Relaxed structures from a DFT study of gaseous IrCp(CO)(thf); name: carbonyl(cyclopentadienyl)(tetrahydrofuran)iridium

They can include metastable forms and fragments. An ion may have rearranged or come apart. Learned potentials proposed many of the starting structures.

The neutral form of IrCp(CO)(thf) (10 C, 13 H, 1 Ir and 2 O atoms, singlet), relaxed in ωB97X-D3(BJ):
26
pbc="F F F"
Ir 0.3 -0.588 1.12
C 1.69 0.782 2.353
C 1.476 -0.5 2.942
C 0.066 -0.62 3.275
C -0.589 0.591 2.894
C 0.4 1.394 2.244
H 2.638 1.202 2.025
H 2.245 -1.235 3.18
H -0.388 -1.458 3.802
H -1.638 0.841 3.04
H 0.207 2.36 1.775
C 0.275 -2.296 0.487
O 0.253 -3.38 0.063
C 0.035 0.631 -3.108
C -1.471 0.507 -2.768
C -1.492 -0.138 -1.38
O -0.204 0.184 -0.82
C 0.746 0.032 -1.893
H 0.305 0.092 -4.028
H 0.319 1.684 -3.244
H -1.947 1.498 -2.744
H -2.018 -0.108 -3.496
H -2.248 0.255 -0.689
H -1.587 -1.235 -1.427
H 1.664 0.547 -1.583
H 0.963 -1.042 -2.017

The cation of IrCp(CO)(thf) (10 C, 13 H, 1 Ir and 2 O atoms, charge +1, doublet), relaxed in ωB97X-D3(BJ):
26
pbc="F F F"
Ir 0.035 -0.909 0.92
C -0.302 -1.271 3.028
C -0.46 0.137 2.851
C 0.779 0.643 2.338
C 1.739 -0.42 2.305
C 1.06 -1.616 2.689
H -1.06 -1.96 3.402
H -1.372 0.709 3.025
H 0.98 1.683 2.08
H 2.78 -0.342 1.993
H 1.503 -2.609 2.763
C -0.554 -2.548 0.173
O -0.9 -3.567 -0.198
C -0.205 0.71 -3.147
C -0.605 1.939 -2.324
C -0.069 1.606 -0.942
O -0.163 0.147 -0.862
C -0.443 -0.435 -2.179
H -0.798 0.597 -4.065
H 0.858 0.759 -3.431
H -0.177 2.874 -2.713
H -1.7 2.049 -2.295
H 0.992 1.873 -0.818
H -0.661 2.019 -0.115
H 0.233 -1.29 -2.311
H -1.49 -0.778 -2.169

The anion of IrCp(CO)(thf) (10 C, 13 H, 1 Ir and 2 O atoms, charge -1, doublet), relaxed in ωB97X-D3(BJ):
26
pbc="F F F"
Ir 1.376 -0.083 1.239
C 1.274 0.53 3.488
C 0.599 -0.711 3.268
C -0.523 -0.467 2.397
C -0.541 0.927 2.075
C 0.594 1.522 2.712
H 2.152 0.688 4.112
H 0.859 -1.67 3.717
H -1.259 -1.207 2.085
H -1.28 1.443 1.461
H 0.878 2.573 2.642
C 2.082 -1.218 0.035
O 2.537 -1.963 -0.767
C -0.557 -1.115 -2.384
C -1.49 -0.273 -1.483
C -1.103 1.176 -1.824
O -0.479 1.125 -3.107
C 0.32 -0.058 -3.066
H 0.054 -1.821 -1.806
H -1.136 -1.68 -3.134
H -2.551 -0.47 -1.708
H -1.301 -0.477 -0.42
H -1.958 1.868 -1.893
H -0.384 1.55 -1.072
H 0.608 -0.308 -4.1
H 1.231 0.12 -2.467

The neutral form of Ir(CO)(thf) (5 C, 8 H, 1 Ir and 2 O atoms, doublet), relaxed in ωB97X-D3(BJ):
16
pbc="F F F"
Ir -2.231 1.075 0.875
C -3.782 1.845 1.363
O -4.779 2.341 1.675
C 1.72 -0.006 -0.743
C 1.202 -1.409 -0.412
C -0.295 -1.172 -0.262
O -0.39 0.163 0.288
C 0.859 0.885 0.144
H 1.544 0.226 -1.806
H 2.792 0.121 -0.539
H 1.63 -1.766 0.539
H 1.428 -2.151 -1.191
H -0.821 -1.187 -1.23
H -0.8 -1.856 0.434
H 0.636 1.871 -0.286
H 1.285 1.019 1.151

The cation of Ir(CO)(thf) (5 C, 8 H, 1 Ir and 2 O atoms, charge +1, triplet), relaxed in ωB97X-D3(BJ):
16
pbc="F F F"
Ir -2.202 1.068 0.823
C -3.811 1.843 1.429
O -4.777 2.309 1.792
C 1.741 -0.017 -0.719
C 1.193 -1.406 -0.373
C -0.307 -1.174 -0.32
O -0.431 0.211 0.16
C 0.864 0.909 0.106
H 1.622 0.194 -1.793
H 2.804 0.099 -0.464
H 1.566 -1.742 0.607
H 1.458 -2.168 -1.119
H -0.783 -1.223 -1.311
H -0.844 -1.82 0.389
H 0.69 1.895 -0.347
H 1.217 1.025 1.141

The anion of Ir(CO)(thf) (5 C, 8 H, 1 Ir and 2 O atoms, charge -1, singlet), relaxed in ωB97X-D3(BJ):
16
pbc="F F F"
Ir -1.918 0.878 0.543
C -3.309 1.718 -0.095
O -4.248 2.291 -0.552
C 1.259 0.364 -0.632
C 0.562 -0.991 -0.904
C 0.043 -1.421 0.473
O -0.079 -0.204 1.224
C 1.075 0.576 0.875
H 0.735 1.166 -1.172
H 2.326 0.363 -0.913
H 1.243 -1.745 -1.333
H -0.293 -0.839 -1.578
H -0.953 -1.883 0.453
H 0.764 -2.079 0.999
H 0.855 1.614 1.159
H 1.938 0.191 1.455
